Calculated properties

At the PBEsol level, orthorhombic Ca2AgSn in Amm2, No. 38 (+2.4% biaxial strain in the (100) plane) shows a lattice constant a of 4.719 Å, a lattice constant b of 4.001 Å, a lattice constant c of 11.90 Å, a density of 4.532 g/cm³, a mean distance to the nearest neighbour of 3.055 Å and a shortest distance from Sn to its first shell of neighbours of 2.886 Å.

At the LDA level, CuO in P63/mmc (at 1 GPa) shows a lattice constant a of 3.143 Å, a lattice constant c of 16.11 Å, a density of 5.753 g/cm³, a mean distance to the nearest neighbour of 1.815 Å and a shortest distance from Cu to another atom of 1.814 Å. Experiment gives CuO (tenorite, C2/c) at ambient pressure a density of 6.5 g/cm³ (mineral specific gravity).

According to PBE, L10 NiZn in P4/mmm, No. 123 (+1% uniaxial strain along [110]) has a lattice constant a of 2.732 Å, a lattice constant c of 3.250 Å, a density of 8.495 g/cm³, a mean distance to the nearest neighbour of 2.519 Å, a shortest distance from Zn to its first shell of neighbours of 2.519 Å and a longest distance from Zn to its first shell of neighbours of 2.732 Å. Measurements on unstrained NiZn (L1_0, P4/mmm) find a = 3.87 Å (face-centred tetragonal cell).

At the PBEsol level, Pt2SbAs in P-6m2 (+2% biaxial strain in the (0001) plane) shows a lattice constant a of 4.114 Å, a lattice constant c of 5.364 Å, a density of 12.40 g/cm³, a mean distance to the nearest neighbour of 2.680 Å, a shortest distance from As to its first shell of neighbours of 2.715 Å and a longest distance from As to its first shell of neighbours of 2.715 Å.

According to rev-vdW-DF2, trigonal ScGe2SbTe5 in P3m1, No. 156 has a lattice constant a of 4.214 Å, a lattice constant c of 17.06 Å, a density of 6.013 g/cm³ and a mean distance to the nearest neighbour of 2.932 Å.

At the PBE+D3(BJ) level, monoclinic Sb2SeTe2 in C2/m, No. 12 shows a lattice constant a of 15.00 Å, a lattice constant b of 4.142 Å, a lattice constant c of 9.353 Å, a density of 6.619 g/cm³, a mean distance to the nearest neighbour of 2.811 Å and a β of the conventional cell of 93.99 °.

According to PBE, cubic Hf4IrNi in F-43m, No. 216 has a lattice constant a of 12.17 Å.

According to PBE, rutile ZnF2 in P42/mnm, No. 136 (+1.6% biaxial strain in the (001) plane) has a lattice constant a of 4.880 Å, a lattice constant c of 3.141 Å, a density of 4.590 g/cm³, a mean distance to the nearest neighbour of 2.068 Å, a shortest distance from F to its first shell of neighbours of 2.068 Å and a longest distance from F to its first shell of neighbours of 2.105 Å. When unstrained ZnF2 (rutile, P42/mnm) is measured, a = 4.72, c = 3.14 Å. When unstrained ZnF2 (tetragonal, P42/mnm) is measured, the density is 4.9 g/cm³.

According to PBE, tetragonal RuNbN2 in P4/mmm, No. 123 (at 6 GPa) has a lattice constant a of 3.086 Å, a lattice constant c of 4.292 Å, a density of 9.017 g/cm³, a mean distance to the nearest neighbour of 2.146 Å, a shortest distance from Ru to its first shell of neighbours of 2.146 Å and a longest distance from Ru to its first shell of neighbours of 2.182 Å.

At the r2SCAN level, monoclinic InGaAl2Se6 in Cm, No. 8 (+1.2% biaxial strain in the (001) plane) shows a lattice constant a of 17.03 Å, a lattice constant b of 3.850 Å, a lattice constant c of 10.80 Å, a density of 4.092 g/cm³, a mean distance to the nearest neighbour of 2.431 Å and a shortest distance from Se to its first shell of neighbours of 2.341 Å.

At the LDA level, monoclinic CoCdSb2S2 in Pm, No. 6 (-3% biaxial strain in the (001) plane) shows a lattice constant a of 5.006 Å, a lattice constant b of 3.608 Å, a lattice constant c of 6.368 Å, a density of 6.918 g/cm³, a mean distance to the nearest neighbour of 2.378 Å and a shortest distance from Cd to its first shell of neighbours of 2.538 Å.

At the PBE level, orthorhombic MoGeSi in Cmcm, No. 63 shows a lattice constant a of 4.640 Å, a lattice constant b of 8.074 Å, a lattice constant c of 4.634 Å, a density of 7.524 g/cm³, a mean distance to the nearest neighbour of 2.643 Å and a shortest distance from Ge to its first shell of neighbours of 2.640 Å.

According to PBEsol, monoclinic LaYTa2O8 in C2, No. 5 has a lattice constant a of 7.050 Å, a lattice constant b of 11.12 Å, a lattice constant c of 5.084 Å, a density of 7.757 g/cm³, a mean distance to the nearest neighbour of 1.978 Å and a β of the conventional cell of 129.6 °.

At the r2SCAN+rVV10 level, trigonal Ge2Si5C5 in P3m1, No. 156 (at 0.5 GPa) shows a lattice constant a of 2.964 Å, a lattice constant c of 19.56 Å, a density of 3.857 g/cm³, a mean distance to the nearest neighbour of 1.909 Å, a shortest distance from C to its first shell of neighbours of 1.784 Å and a longest distance from C to its first shell of neighbours of 2.061 Å.

At the PBE+D3(BJ) level, hexagonal ScB5N6 in P-62m, No. 189 shows a lattice constant a of 4.624 Å, a lattice constant c of 6.115 Å, a density of 2.684 g/cm³ and a mean distance to the nearest neighbour of 1.508 Å.

According to rev-vdW-DF2, h-BN in P63/mmc (-1.5% biaxial strain in the (0001) plane) has a lattice constant a of 2.472 Å, a lattice constant c of 6.531 Å, a density of 2.384 g/cm³, a mean distance to the nearest neighbour of 1.427 Å, a shortest distance from B to its first shell of neighbours of 1.427 Å and a longest distance from B to its first shell of neighbours of 1.427 Å. As measured, unstrained BN (h-BN, P63/mmc) has a density of 2.27 g/cm³. As measured, unstrained BN (hexagonal (h-BN), P63/mmc) has a = 2.5, c = 6.66 Å.